DFT results

Task: estimate the HSE result for Ga5AlAsSb5 (space group Pm).
Answer: calculated largest gap near EF 0.521 eV and calculated energy gap between occupied and unoccupied states 0.521 eV

Task: estimate the HISS result for a neutral O vacancy (next to 1 Ge and 2 Pd) in a sheet of GeO6Pd2 (supercell size: 27 atoms).
Answer: calculated largest gap near EF 1.893 eV and calculated energy gap between occupied and unoccupied states 1.893 eV

Q: What does LAK give for Pb3SSe3Sn (space group Amm2, orthorhombic)?
A: The calculated largest gap near EF is 0.572 eV and the calculated energy gap between occupied and unoccupied states is 0.572 eV.

Q: What does GGA-PBEsol give for Cd at the Ga position (site 2 of 2) in Ga4InTe7 (space group Pmn2_1, orthorhombic) (1 out of 8) (remark: doubtful: the moment doesn't fit the electron count, so bands are partly filled on this k-mesh)?
A: The calculated largest gap near EF is 0.433 eV and the calculated energy gap between occupied and unoccupied states is 0.000 eV.